DFT results

When polar orthorhombic (Pca21) HfO₂ with Ti on 6.25% of the cation sites ((111) thin film, in-plane biaxial strain -3%, one Hf₃₀Ti₂O₆₄ quasirandom supercell, homogeneous ferroelectric switching along the Pbcm path in which O²⁻ penetrates the cation planes) is calculated with r2SCAN meta-GGA (remark: the same calculation in r2SCAN+rVV10 missed its lab check; real films switch at far lower fields), the intrinsic coercive field from the path's steepest slope (forward) is 17.2 MV/cm and the intrinsic coercive field from the path's steepest slope (backward) is 16.0 MV/cm.